rhodium aluminide (RhAl) in #221, sodium atom occupying a rhodium lattice site (Na_Rh)
functional: RPBE on r²SCAN geometries
remark: not checked against measurements
Na impurity formation energy, referenced to bulk Na and bulk Rh: 3.76 eV

an extra Mg atom in amorphous Na2Si2O5, charge 0, mean over cells' lowest sites
functional: DFT (r2SCAN)
remark: not checked against measurements; a learned potential made the glass
solution energy relative to bulk Mg: -0.19 eV
incorporation energy relative to an isolated Mg atom: -1.90 eV

palladium silicide (Pd2Si) in #189, rhenium atom occupying a palladium lattice site (Re_Pd), the lowest of the inequivalent sites, rich limits set by the pure elements or spontaneous vacancies, ignoring other compounds
functional: DFT (r2SCAN)
remark: not checked against measurements
Re impurity formation energy in the Pd-rich limit, referenced to bulk Re: 2.22 eV
Re impurity formation energy in the Si-rich limit, referenced to bulk Re: 1.18 eV

dinickel silicide (Ni2Si) in #62, titanium atom occupying a silicon lattice site (Ti_Si), rich limits set by the pure elements or spontaneous vacancies, ignoring other compounds
functional: RPBE on r²SCAN geometries
remark: not checked against measurements
Ti impurity formation energy in the Ni-rich limit, referenced to bulk Ti: -1.03 eV
Ti impurity formation energy in the Si-rich limit, referenced to bulk Ti: 0.52 eV

hafnium diboride (HfB2) in #191, beryllium atom occupying a boron lattice site (Be_B)
functional: PBEsol on r²SCAN geometries
remark: not checked against measurements; may not be converged with the cell's size
Be impurity formation energy, referenced to bulk Be and bulk B: 0.84 eV

amorphous-phase MgAl2O4, one Ar atom, at one cell's lowest site, centred 2.15 Å from the nearest atom of the undisturbed glass, closest contact Ar to O 2.59 Å
functional: PBE0-D3(BJ) on r²SCAN+rVV10 geometries
remark: not checked against measurements; a learned potential made the glass; bonds of the glass change
insertion energy (from the gas phase, negative when bound): 1.97 eV

single interstitial Ca atom in a-Al3O3N, charge 0, mean over cells' lowest sites
functional: HSE06 on r²SCAN geometries
remark: not checked against measurements; a learned potential made the glass
incorporation energy relative to an isolated Ca atom: -1.64 eV

single interstitial W atom in a-HfAl2O5, charge +5, Fermi level at mid-gap, mean over cells' lowest sites
functional: DFT (r2SCAN)
remark: not checked against measurements; a learned potential made the glass
solution energy relative to bulk W: 3.36 eV
incorporation energy relative to an isolated W atom: -4.56 eV

tungsten (W) in #223, substitutional rhodium atom (Rh_W), the lowest of the inequivalent sites
functional: RPBE on r²SCAN geometries
remark: not checked against measurements
solution energy of Rh relative to bulk Rh: -0.07 eV

AlMo3 in #223, antimony atom occupying a molybdenum lattice site (Sb_Mo)
functional: DFT (r2SCAN)
remark: not checked against measurements
Sb impurity formation energy, referenced to bulk Sb and bulk Mo: 2.54 eV

Ca interstitial defect in hydrogenated amorphous silicon nitride with excess Si (SiN:H, 13 at.% H), charge 0, mean over cells' lowest sites
functional: HSE06 on r²SCAN geometries
remark: not checked against measurements; the glass is a bond-switching model
incorporation energy relative to an isolated Ca atom: -2.66 eV

divanadium nitride (V2N) in #162, chromium atom occupying a vanadium lattice site (Cr_V)
functional: DFT (r2SCAN)
remark: not checked against measurements
Cr impurity formation energy, referenced to bulk Cr and bulk V: 1.17 eV